DFT-HSE06 predicts that KRbLi2Cd2O4 (space group Cm) (remark: doubtful: it includes the strain energy of another functional's geometry) has a RbLiCdO2–KLiCdO2 mixing energy (P3m1 endmembers as reference) of 3.946 meV per atom.